compound & system & method & remark & result \\
\hline
methyl-terminated amorphous SiO2 with residual OH (2.8 Si-CH3 and 1.4 OH per nm²), a model of SiOCH & ethanol adsorbed, 1.45 nm² supercell & r²SCAN+rVV10 & one patch of a glass that a learned potential made; the slab may have a lower form & shortest distance from the molecule's O to the surface's H 1.70 angstrom; shortest distance from the molecule's H to the surface's O 2.17 angstrom; net Bader charge of the adsorbed molecule 0.03 e \\
ZrO2 in the tetragonal P42/nmc structure with Sr replacing 3.12% of the cations, charge-balanced by vacancies on 1.56% of the O sites & coherent with the (111) plane of the polar phase at -3% biaxial strain, in its own most stable orientation, one SQS supercell (Zr31SrO63) & r²SCAN+rVV10 & this method missed its lab check; the tetragonal cell is distorted, and is tetragonal only on average & total energy relative to the ferroelectric orthorhombic (Pca2_1) film -41.7 meV per formula unit \\
antiparallel-stacked HfS2 bilayer (interlayer sliding, AbC AcB → AbC BaC) & out-of-plane pressure of 1 GPa, stacking labeled bottom to top, anions in uppercase & optB86b-vdW & not checked against measurements; sensitive to the choice of valence shells & EDW (shear wall, FK model) 0.797 eV/nm; tensile DW energy (FK model) 1.241 eV/nm; width of a tensile domain wall in the Frenkel–Kontorova model 6.15 nm \\
gaseous (di-sec-butylamino)silane (SiH3(NsBu2)) & Si atom (bonded to 3 H and N), molecule in isolation & r²SCAN on r²SCAN+rVV10 geometries & - & Bader effective charge of silicon in the ground state 2.73 e; net Bader charge of the core-ionized silicon atom, core-hole charge included 2.11 e \\